Simulation summary

* ZB gallium arsenide, point defect Ni(Ga), charge-neutral, N↑ − N↓ = 3: HSE06 (partly with r2SCAN force constants) + T-matrix (remark: not checked against measurements; leaves out scattering by the defect's spin or reorientation; from a small supercell, whose images affect the defect strongly) lowest phonon resonance frequency (sharp or broad resonance) in the scattering phase shifts 1.3 THz
* diamond (carbon), point defect Mo(C), defect charge +1, spin magnetic moment 1 μ_B: HSE06 (partly with r2SCAN force constants) + T-matrix (remark: not checked against measurements; leaves out scattering by the defect's spin or reorientation; rough, as its electronic state depends on the k-points) lowest phonon resonance frequency (sharp or broad resonance) in the scattering phase shifts 3.1 THz
* zinc-blende AlAs in F-43m, Cl on As's site, charge +2: PBEsol (partly with r2SCAN force constants) + T-matrix (remark: not checked against measurements; the defect's scattering is probably a little low; a charged defect's resonance can depend on the cell's size; rough, as an atom is too loosely held to be harmonic) lowest phonon resonance frequency (sharp or broad resonance) in the scattering phase shifts 0.52 THz
* wurtzite aluminum nitride, point defect Mg(i), electrically neutral: r2SCAN + T-matrix (remark: not checked against measurements) lowest phonon resonance frequency (sharp or broad resonance) in the scattering phase shifts 4.3 THz
* 4H-silicon carbide, point defect Mn(Si), 4H, Si(k) site, charge state -1, 4 unpaired electrons: PBEsol (partly with r2SCAN force constants) + T-matrix (remark: not checked against measurements; the defect's scattering is probably a little low; a charged defect's resonance can depend on the cell's size; leaves out scattering by the defect's spin or reorientation; rough, as its electronic state depends on the k-points; rough, as an atom is too loosely held to be harmonic; sensitive to a small gap between the defect's levels) lowest phonon resonance frequency (sharp or broad resonance) in the scattering phase shifts 0.56 THz
* c-boron nitride, point defect Sb(B), electrically neutral: PBEsol (partly with r2SCAN force constants) + T-matrix (remark: not checked against measurements; from a small supercell, whose images affect the defect strongly) lowest phonon resonance frequency (sharp or broad resonance) in the scattering phase shifts 5.4 THz
* zinc blende indium arsenide in F-43m, No. 216, point defect Fe(In), charge-neutral, N↑ − N↓ = 5: r2SCAN + T-matrix (remark: not checked against measurements; leaves out scattering by the defect's spin or reorientation; the host's gap nearly or wholly closes in this functional) lowest phonon resonance frequency (sharp or broad resonance) in the scattering phase shifts 1.9 THz
* magnesium oxide (MgO) in Fm-3m, No. 225, point defect B(Mg), relaxed off-site B configuration, +1 charge state: PBEsol (partly with r2SCAN force constants) + T-matrix (remark: not checked against measurements; the defect's scattering is probably a little low; a charged defect's resonance can depend on the cell's size) lowest phonon resonance frequency (sharp or broad resonance) in the scattering phase shifts 6.3 THz
* indium gallium zinc oxide (ZnInGaO4) in R3m, No. 160, substitutional vanadium impurity at the gallium site, ordered structure, +2 charge state: PBEsol (partly with r2SCAN force constants) + T-matrix (remark: not checked against measurements; the defect's scattering is probably a little low; a charged defect's resonance can depend on the cell's size; the real, disordered material conducts heat much less well) lowest phonon resonance frequency (sharp or broad resonance) in the scattering phase shifts 4.8 THz